Calculated properties

Q: What does RPBE//rev-vdW-DF2 give for CHC(CF)O(ads) → CHC(C)O(ads) + F(ads) on the Cu(111) surface (remark: not checked against measurements)?
A: The ΔE of reaction with adsorbates at infinite separation is 0.19 eV.

Q: What does r2SCAN+rVV10 give for BuSH adsorbed on Ir(111), with a quarter layer of O in fcc hollows (2×2) (not dissociated, surface concentration 0.98E14 cm-2)?
A: The adsorbate charge state from Bader charge analysis (net charge, electron gain negative) is 0.29 e and the work function shift upon adsorption is -1.13 eV.

Q: What does transition-state theory on HSE06-D3(BJ)//r2SCAN+rVV10 give for the reaction [C2H5S]* + MoCl5 → Cl* + [C2H5S]MoCl4 at a full inhibitor layer of ethanethiol (bound by EtSH + OH* → C2H5S* + H2O; 4.5 per nm²), less one molecule per cell, on OH-terminated amorphous Al2O3 (7.2 OH nm⁻²) (1.11 nm² periodic slab, gas held at 10 Pa) (remark: not checked against measurements; from a constrained structure, not a true saddle; one patch of a glass that a learned potential made; the slab has a lower form; with estimated vibrations)?
A: The base-10 logarithm of the per-site net rate in s⁻¹ at 250 °C, assuming no competing reactions is 3.8, the base-10 logarithm of the per-site net rate in s⁻¹ at 400 °C, assuming no competing reactions is 3.2 and the base-10 logarithm of the per-site net rate in s⁻¹ at 550 °C, assuming no competing reactions is 2.4.

Task: estimate the ωB97M-V//r2SCAN+rVV10 result for the reaction Sn* + 4 F* + 2 H2(g) → Sn vacancy + SnH2F2(g) + 2 HF(g) at a top Sn atom (originally bonded to 5 O and 1 F) on fluorinated (110)-oriented rutile SnO2 with a surface fluorine concentration of 9.3 atoms nm⁻² (simulation cell with a 1.29 nm² cross-section parallel to the surface) (remark: r2SCAN+rVV10 missed its lab check on which materials etch; sensitive to the slab's thickness).
Answer: total reaction energy per atom removed 6.29 eV

Task: estimate the r2SCAN result for an In atom (bonded to 5 O; 3.66 Å from the defect) at an O vacancy holding two H (charge 0; as two H on metals; the missing O was bonded to 2 In and 2 Zn; nearest metals Zn at 1.8 Å, Zn at 2.0 Å, In at 2.2 Å, Ga at 3.4 Å and Ga at 3.5 Å) in amorphous InGaZnO4 (cooled at 270 K/ps) (remark: not checked against measurements; a learned potential made the glass; includes a lasting rearrangement of the glass; with the core hole its sign may differ).
Answer: In 1s XPS binding energy shift (initial-state approximation) referenced to the mean of all In sites in the defect-free film -0.09 eV and In 1s binding energy shift without final-state effects, relative to the same atom in the absence of the defect -0.03 eV

Q: What does r2SCAN on HSE06 geometries give for Zn_Ga in beta-Ga2O3 (#12) (charge 0, spin 1/2, on the Ga site with 4 O at a mean 1.84 Å, about Cs symmetry, nucleus: O with 3 Ga at 1.84 to 1.92 Å, 2.78 Å from the atom with the most spin, mean of 2 alike)?
A: The ¹⁷O quadrupolar coupling constant CQ is 6.62 MHz and the spin-up minus spin-down electron count in the atom's Voronoi cell is 0.024 electrons.

Task: estimate the PBEsol result for rutile TiO2 with 1 Al for Ti and 1 Sb for Ti in 16 formula units (lowest arrangement found, stress-free, space group Fmm2, the ideal rutile cell's axes a ≤ b, single domain at 0 K and fixed strain) (remark: the same calculation in r2SCAN+rVV10 missed its lab check; a very soft mode makes the permittivity uncertain along one axis; functionals disagree over twofold along one direction; the cell is polar, so this may be a frozen ferroelectric's response; undoped rutile TiO2 comes out much too soft).
Answer: minimum eigenvalue of the total (electronic + ionic) dielectric tensor 275, intermediate principal static relative permittivity 381 and largest principal zero-frequency dielectric constant 670

Q: What does PBE0-D3(BJ)//ωB97X-D3(BJ) give for the gas-phase dissociation H2NCH2CH2NH2 → CH2NH2 + CH2NH2 (parent molecule: ethylenediamine) (remark: not checked against measurements)?
A: The bond dissociation energy at 0 K is 3.02 eV.

Q: What does r2SCAN+rVV10 give for the reaction [S]* + Ta(NMe2)5 → NMe2* + [S]Ta(NMe2)4 (Ta(NMe2)5 = pentakis(dimethylamido)tantalum) at a full inhibitor layer of butanethiol (bound by BuSH → C4H9* + S* + ½ H2; 2.7 per nm²) on bare W(110) (1.48 nm² cell) (remark: not checked against measurements)?
A: The ΔE‡ relative to the separated reactants is 1.90 eV, the ETS − EIS, with the adsorbed state as initial state (IS) is 2.86 eV and the overall reaction energy, separated reactants to separated products is 3.41 eV.

Q: What does PBEsol give for 5-atom Ag cluster on the Ru(0001) surface (lowest-energy isomer identified, without surface reaction) (remark: the same calculation in r2SCAN+rVV10 missed its lab check)?
A: The island binding energy per atom with respect to well-separated adatoms (> 0 if bound) is 0.17 eV, the reaction energy for cluster(N) → cluster(N−1) + isolated adatom, all adsorbed is 0.28 eV, the energy per metal atom referenced to the bulk phase of the metal is -0.04 eV, the Eb = (E_slab + n E_atom − E_cluster/slab)/n is 3.13 eV and the energy to split into supported clusters of 3 and 2 atoms is 0.38 eV.

Q: What does PBE0-D3(BJ)/SMD//B3LYP-D4 give for Si-C bond breaking in the Si(OH)3-CH(SiH3)2 model cluster for SiC or SiCO (etchant: HF, solvent: water) (3 additional explicit water molecules, 1 M etchant, associative mechanism) (remark: this method missed its lab check)?
A: The G(reactant complex) − G(separated reactants) at 25 °C is 12.3 kJ/mol, the G(TS1) − G(separated reactants) for Si–F formation at 25 °C is 60.4 kJ/mol, the Gibbs free energy change for forming the intermediate adduct from the separated reactants at 25 °C is 52.6 kJ/mol, the second transition-state free energy at 25 °C for silicon–carbon bond cleavage with 2 hydrogen transfers, referenced to infinitely separated reactants is 129.2 kJ/mol and the product-complex free energy at 25 °C, referenced to the free reactants is -72.3 kJ/mol.

Q: What does optB88-vdW on rev-vdW-DF2 geometries give for an ordered monolayer of the thiol C18H38S (R-SH → RS* + H*, R = octadecyl, H* on a surface anion) on clean (-111) surface of monoclinic HfO2 (packing density 2.29 molecules/nm², 1 per supercell) (remark: this kind of calculation missed its lab check; such changes were mostly too negative)?
A: The surface-dipole contribution to the work function change on coating (vacuum-level step, no band bending) is -0.88 eV.

Task: estimate the r2SCAN on HSE06 geometries result for Ga on Si's site next to interstitial Fe in diamond cubic Si (Fd-3m) (charge 0, spin 3/2, about C3v symmetry, nucleus: Si with 1 Ga at 2.33 Å and 3 Si at 2.34 Å, 4.82 Å from the atom with the most spin) (remark: the isotropic part lacks core polarization).
Answer: isotropic ²⁹Si hyperfine parameter A_iso -5.56 MHz and anisotropic part b of the silicon-29 hyperfine interaction (where A∥ = a + 2b) -1.02 MHz

Task: estimate the rev-vdW-DF2 result for the Mo(CH2CHCHCH2)/Mo(110) adsorption system.
Answer: longest C–H bond in the adsorbed species 1.15 Å

Q: What does TASK give for an N dangling bond (backed by two Si) near the interface of Si3N4 on the polar faces of GaN (3.4 Å inside the a-Si3N4 layer, measured from interface 2 with the N-face (000-1) of GaN) (remark: one site in one model; shallow levels aren't counted; the defect moves or rebonds away from this site)?
A: The most stable defect charge state with the Fermi energy at the valence-band maximum of GaN is 1 e and the stable defect charge state at EF = EC of GaN is -1 e.

Q: What does LDA on r2SCAN+rVV10 geometries give for a freestanding ZrO2 membrane with (011) faces and 8 cation layers, derived from the polar oIII polymorph (Pca2_1) (polar c axis, 1×2 supercell, 3 F⁻ adsorbed on the positive surface and as many O replaced by F on the negative surface per 76 Å² cell) (remark: not checked against measurements; includes the effect of the field from its faces' net charge; it may have no barrier to the lower form; only metastable)?
A: The surface excess energy per unit area, averaged over the top and bottom surfaces and referenced to the crystal and free HF and H2O at 0 K is 0.763 J m-2 and the energy above the monoclinic bulk (space group P21/c), with HF and H2O referenced to the free molecules at 0 K is 265.4 meV per cation.

Q: What does transition-state theory on r2SCAN+rVV10 give for the reaction OH* + nPrCOOH → C4H7O2* + H2O (nPrCOOH = butanoic acid) on OH-terminated amorphous SiO2 (4.1 OH nm⁻²) (1.45 nm² periodic slab, gas held at 10 Pa) (remark: not checked against measurements; one patch of a glass that a learned potential made; the slab has a lower form)?
A: The Ea,des of the gaseous product at 250 °C (Arrhenius) is 0.53 eV, the lg(A/s⁻¹), desorption of the gaseous product, T = 250 °C is 15.6 and the base-10 logarithm of the product desorption rate constant in s⁻¹ at 250 °C is 10.5.

Task: estimate the HSE06 on r2SCAN geometries result for an O atom (bonded to 1 In, 1 Ga and 2 Zn at 1.88 to 2.15 Å) in amorphous phase of In-Ga-Zn-O with 2:3:1 cation stoichiometry (quenched sample no. 1, free of defects) (remark: such values missed their lab check; a learned potential made the glass).
Answer: ¹⁷O quadrupole coupling C_Q (eQV_zz/h) 3.25 MHz

Q: What does RPBE give for a supported Co_4 cluster on bare ZrN(100) (lowest-energy isomer identified, without surface reaction) (remark: the same calculation in r2SCAN+rVV10 missed its lab check)?
A: The island binding energy per atom with respect to well-separated adatoms (> 0 if bound) is 0.67 eV, the reaction energy for cluster(N) → cluster(N−1) + isolated adatom, all adsorbed is 1.27 eV, the energy per metal atom referenced to the bulk phase of the metal is 1.21 eV, the Eb = (E_slab + n E_atom − E_cluster/slab)/n is 3.14 eV and the energy to split into supported clusters of 2 and 2 atoms is 1.03 eV.

Q: What does DD-r2SCAN give for interstitial W in wurtzite GaN (P63mc) (net spin 1 μB at charge +3 and 2 μB at charge +2, in a metastable form at charge +2) (remark: such values missed their lab check)?
A: The Eem for electron capture at q = +3 (vertical, if radiative) is 0.83 eV, the vertical optical ionization energy, electron to the conduction band, initial charge state +2 is 2.22 eV, the vertical emission energy for radiative hole capture at charge state +2 is 1.47 eV and the E_abs for hole photoemission to the valence band from q = +3 (vertical) is 2.86 eV.

Q: What does RPBE//r2SCAN+rVV10 give for the reaction Ge2H5* → GeH* + GeH4(g) (elimination from an adsorbed fragment; the group's GeH3 leaves with one of its own H atoms) at the two atoms of one dimer (Ge-Ge2H5 and Ge-H) on H-terminated Si(001)-(2×1) except at the reaction site (cell cross-section 2.36 nm² parallel to the surface) (remark: not checked against measurements)?
A: The reaction energy to the separated products is 1.26 eV, the surface reaction energy excluding product desorption is 1.45 eV and the energy needed to release the adsorbed product into the gas phase is -0.19 eV.

Task: estimate the r2SCAN+rVV10//rev-vdW-DF2 result for RhH(CO)2(ads) → Rh(CO)2(ads) + H(ads) on the Rh(111) surface (remark: this method puts whole depositions too far uphill; the slab's lower magnetic state isn't used).
Answer: ΔE of reaction with adsorbates at infinite separation -0.15 eV

Q: What does CCSD(T)//ωB97X-D3(BJ) give for the gas-phase dissociative electron attachment e⁻ + SiH3Ph → SiH3 + Ph⁻ (remark: not checked against measurements)?
A: The 0 K thermochemical threshold energy is 3.04 eV.

Task: estimate the RPBE//r2SCAN+rVV10 result for the reaction N(surface) + 3 HCl(g) → 3 Cl(surface) + NH3(g) on initially clean AlN(10-10) with 3.2 nm⁻² of N replaced, each by 3 Cl (simulation cell with a 0.93 nm² cross-section parallel to the surface) (remark: not checked against measurements).
Answer: integral reaction energy at this coverage, averaged from zero coverage -3.05 eV and interval-averaged reaction energy (coverage from 2.2/nm² to the current coverage) -1.27 eV

Q: What does r2SCAN with HSE06 band edges give for Ti on Cu's site in Cu2O (Pn-3m) (remark: a further charge may be stable; this method missed its lab check)?
A: The highest stable charge state is 2 e and the minimum stable charge state is 0.00 e.

Task: estimate the LDA result for BaZrO3 (perovskite) (relaxed to zero stress, I4/mcm symmetry, referred to the pseudocubic cell with a ≤ b ≤ c) (remark: not checked against measurements).
Answer: average bond angle at anions shared by neighboring octahedra 171.7 degrees

Task: estimate the r2SCAN+rVV10 result for a single layer of SnS-type GeSe (at -2% biaxial strain, uniform polarization reversal at fixed lattice, at the transition state) (remark: not checked against measurements).
Answer: shortest germanium–selenium distance for 5-coordinate germanium 2.48 Å and longest Ge–Se bond distance at the 5-coordinate Ge site 3.28 Å

Task: estimate the HSE06 result for near-interface V_O in a Hf0.5Zr0.5O2/SiO2/Si(001) heterostructure (0.1 Å into the amorphous Hf0.5Zr0.5O2 from interface 3, the second interface of SiO2 with Hf0.5Zr0.5O2, at a site bonded to 1 Si + 1 Zr) (remark: one site in one model).
Answer: M_tot (spin) for charge state +1 1 μB, shortest distance between neighbouring atoms across the vacancy, Si-Zr, charge state +1 4.72 Å and max. Hirshfeld spin per atom (Si, q = +1) 0.62 μB

Task: estimate the HSE06 on r2SCAN geometries result for a Zn atom (bonded to 5 O; to 4 O without the defect; 2.51 Å from the defect) at an O vacancy holding two H (charge +2; as one H on metal and a hydroxyl; the missing O was bonded to 1 Ga and 3 Zn; nearest metals Ga at 1.9 Å, Zn at 1.9 Å, Zn at 2.1 Å, Zn at 2.8 Å and Zn at 3.3 Å) in amorphous Ga-Zn oxide (Ga:Zn = 1:2) (remark: such values missed their lab check; a learned potential made the glass).
Answer: C_Q(⁶⁷Zn) 17.2 MHz

Q: What does optB88-vdW//rev-vdW-DF2 give for the reaction MoNBr2* → MoNBr* + Br* on Mo/N-terminated β-Mo2N(001) (remark: the same calculation in rev-vdW-DF2 missed its lab check; the saddle has no imaginary mode on a rigid slab; an earlier saddle may be higher)?
A: The reaction barrier measured from the adsorbed reactant is 0.17 eV.

Task: estimate the a collision-limit estimate on ωB97M(2)//PBE0-D3(BJ) result for the gas-phase reaction GeMe2(OH)2 → GeMe(OH)2 + Me (remark: not checked against measurements).
Answer: log10 k∞ (s⁻¹), upper bound, 200 °C -19.0, log10 k∞ (s⁻¹), upper bound, 300 °C -12.4 and log10 k∞ (s⁻¹), upper bound, 400 °C -7.8

Q: What does r2SCAN ΔSCF give for an In atom (with a share of the trapped electrons; neighbours O at 2.11, 2.18, 2.20, 2.26 and 2.26 Å; nearest metal In at 2.87 Å; 1.86 Å from the defect) at an O vacancy (charge 0; the missing O was bonded to 3 In; nearest metals In at 1.7 Å, In at 1.9 Å, In at 2.3 Å, In at 3.1 Å and Ga at 3.3 Å) in amorphous In-Ga-Zn oxide (In:Ga:Zn = 2:1:1) (remark: not checked against measurements; a learned potential made the glass)?
A: The XPS chemical shift ΔEb of the In 3d level relative to its mean in the defect-free film is -0.64 eV.